Computed values

amorphous InGaZnO4 (a-InGaZnO4), Ga atom (neighbours O at 1.88, 1.91 and 1.96 Å; H at 1.67 and 1.77 Å; nearest metal Zn at 3.04 Å; 1.67 Å from the defect) at an O vacancy holding two H (charge 0; as two H on metals; the missing O was bonded to 3 In and 1 Ga; nearest metals Ga at 1.7 Å, In at 2.1 Å, In at 2.3 Å, In at 2.6 Å and Zn at 3.4 Å)
functional: LAK on r2SCAN geometries
remark: such values missed their lab check; a learned potential made the glass
C_Q(⁷¹Ga): 19.4 MHz
quadrupolar asymmetry parameter ηQ: 0.39